Simulation summary

Within HSE06-D3(BJ)//r²SCAN+rVV10, the reaction O-SiHCl2* + H2 → O-SiH2Cl* + HCl (co-reactant's ligand exchange; following O-H* + SiHCl3 → O-SiHCl2* + HCl; the grafted Si is bonded to one O of the surface) on low-cristobalite SiO2(101) carrying 4.9 single (Q³) SiOH groups per 100 Å² (1.63 nm² cell) is found to have a computed pre-reaction bandgap of the thin slab with surface states included of 7.79 eV, a highest occupied level of the slab relative to the vacuum level before the reaction of -9.01 eV, a vacuum-referenced LUMO level of the slab prior to the reaction of -1.22 eV, a computed electronic gap of the thin slab model with its surface states in the TS structure of 6.31 eV, a computed thin-slab band gap with surface states for the product surface after any gaseous product has desorbed of 7.12 eV and a top of the slab's occupied states referenced to vacuum after the step once any gaseous product has left of -8.41 eV. Within HSE06-D3(BJ)//r²SCAN+rVV10, the etch step (*N)2Si(OH)2 + H2O(g) → (*N)Si(OH)3 + *NH (H2O breaking the Si-N back bond; once the site has reacted with 1 H2O; the site also has a dative bond to *NH2) on OH/NH-terminated β-Si3N4(0001) (6.0 OH/nm², 6.0 NH/nm²) (1.50 nm² cell) (remark: one edge is a state of the slab's back; the surface is metastable, as it has a lower form) is found to have a computed pre-reaction bandgap of the thin slab with surface states of 5.02 eV, a highest occupied level of the slab relative to the vacuum level before reaction of -7.06 eV, an E_LUMO − E_vac of the slab before reaction of -2.04 eV and a computed thin-slab bandgap (transition state, surface states included) of 4.99 eV. Within HSE06-D3(BJ)//r²SCAN+rVV10, the etch step Cl2(g) → Cl (held as an anion, near the surface but with no covalent bond to it) + Cl (on the site's neighbour Si), with the surface's Si-Si parted, and Si-H formed (the first reaction of Cl2 near the Si-Si chain bond of (*Si)(*SiH)2SiH) on Si(110), with one H on each top Si atom (1.25 nm² cell) (remark: its k-points omit Γ, so the gap may be too wide) is found to have a computed pre-reaction bandgap of the thin slab with surface states of 2.51 eV, a highest occupied level of the slab relative to the vacuum level before reaction of -5.54 eV, an E_LUMO − E_vac of the slab before reaction of -3.03 eV and a computed thin-slab bandgap (transition state, surface states included) of 1.65 eV.